Calculated properties

| compound | case | method | remark | TS Mo···C distance (bond cleavage) [Å] | imaginary frequency of the transition state (magnitude, rigid slab) [cm^-1] | transition-state net Bader charge of the adsorbate [e] | zero-point energy correction to the forward activation energy [eV] |
|---|---|---|---|---|---|---|---|
| Mo(acac)3* → Mo(acac)2* + acac* on Mo(110) | acac: acetylacetonate | rev-vdW-DF2 | the barrier may be too low, as DFT didn't follow the whole path; an earlier saddle may be higher | 3.53 | 62 | -3.63 | -0.03 |